crystal  symmetry  system  theory  remark  substitution energy E_sub [eV]
BaGe2As2  P42mc, No. 105  Se incorporated on the As sublattice (Se_As), 1 in 16  PBEsol+D3(BJ)  doubtful: it includes the strain energy of another functional's geometry  -0.54
SrCu  P63/mmc, No. 194  Zn incorporated on the Cu sublattice (Zn_Cu) (site 2 of 2), 1 in 16  PET-MAD-S 1.6 (machine-learned potential)  -  -0.28
ScCoBN  P4/nmm, No. 129  In incorporated on the Sc sublattice (In_Sc), 1 in 8  DFT (LDA)  doubtful: it includes the strain energy of another functional's geometry  5.34
Heusler MgNi2Sb  -  Pd incorporated on the Ni sublattice (Pd_Ni), 1 in 16  r²SCAN+rVV10  -  -0.55
Cu2B2SSe3  C2, No. 5  Zn incorporated on the Cu sublattice (Zn_Cu), 1 in 8  PET-OMat-S (machine-learned potential)  -  0.48
SrGe2O5  C2/c, No. 15  Ga incorporated on the Ge sublattice (Ga_Ge) (6-fold site), 1 in 8  AM05  doubtful: it includes the strain energy of another functional's geometry  1.27
Nb3B2  P4/mbm, No. 127  Sc incorporated on the Nb sublattice (Sc_Nb) (6-fold site), 1 in 18  optB88-vdW  doubtful: it includes the strain energy of another functional's geometry  0.73
V2Mn3CoSi2  R3m, No. 160  Pt incorporated on the Co sublattice (Pt_Co), 1 in 4  DFT (r2SCAN)  -  0.37
4H-NbSe2  -  N incorporated on the Se sublattice (N_Se) (site 3 of 4), 1 in 24  rev-vdW-DF2  -  0.83
CrRh3  Pm-3m, No. 221  Cu incorporated on the Cr sublattice (Cu_Cr), 1 in 8  SevenNet-0 (machine-learned potential)  -  0.83
ordered Mg0.875Zn0.125O  Cm, No. 8  F incorporated on the O sublattice (F_O) (site 3 of 8), 1 in 32  hybrid DFT (HSE06)  doubtful: it includes the strain energy of another functional's geometry  1.15
Sr2CaAu2  P4/mbm, No. 127  Cd incorporated on the Ca sublattice (Cd_Ca), 1 in 6  DFT-PBEsol  -  0.06
NbIrCu4  F-43m, No. 216  Pd incorporated on the Cu sublattice (Pd_Cu), 1 in 16  rMS-RPBEl  doubtful: it includes the strain energy of another functional's geometry  0.26
C15 TaV2  -  Zn incorporated on the vanadium sublattice (Zn_V), 1 in 16  PET-OMAD-S (machine-learned potential)  -  0.32
Ge2O3  -  S incorporated on the O sublattice (S_O) in a sheet, 1 in 18  DFT-PBEsol  -  2.77
C15 YbAl2  -  Si incorporated on the Al sublattice (Si_Al), 1 in 16  DFT-PBEsol  -  -0.22
Au2Ag3  I4/mmm, No. 139  Li incorporated on the Ag sublattice (Li_Ag) (next to 8 Ag and 4 Au), 1 in 15  MACE-MPA-0 (machine-learned potential)  -  -0.81
ScHfPt4In2  P-6m2, No. 187  Ti incorporated on the Hf sublattice (Ti_Hf), 1 in 4  PET-OMat-S (machine-learned potential)  -  0.92
Mo4Ge3Si5  P4mm  Nb substituting for Mo (site 4 of 4), 1 in 16  hybrid DFT (HSE06)  -  0.04
LaPd6Bi  P4/mmm, No. 123  Au incorporated on the Pd sublattice (Au_Pd) (next to 4 La and 8 Pd), 1 in 24  hybrid DFT (HSE06)  -  0.44
ordered In0.75Ga0.25P  R3m, No. 160  Se incorporated on the P sublattice (Se_P) (site 4 of 8), 1 in 24  hybrid DFT (HSE06)  -  0.51
PbCdSeTe  P1, No. 1  Al incorporated on the Pb sublattice (Al_Pb) (next to 3 Se), 1 in 9  hybrid DFT (HSE06)  doubtful: it includes the strain energy of another functional's geometry  -0.05
In2AlN3  P3m1, No. 156  S incorporated on the N sublattice (S_N) (site 2 of 6), 1 in 18  DFT (LDA)  doubtful: it includes the strain energy of another functional's geometry  0.79
BaZnPb  P63/mmc, No. 194  Cu incorporated on the Zn sublattice (Cu_Zn), 1 in 8  hybrid DFT (HSE06)  doubtful: it includes the strain energy of another functional's geometry  0.32